Formula, Case, Theory, Remark, Intensity-weighted harmonic frequency ΣI_iω_i/ΣI_i [cm^-1]
"Si(100)-(2×1), with one H on each dimer atom", "band of the antisymmetric deformation of CH3 bonded to Al (4 modes per cell) at the reacting site after the step Si-H* + AlMe3 → Si-AlMe2* + CH4, 1.2 nm² cell", rev-vdW-DF2, the product may have lower forms, 1388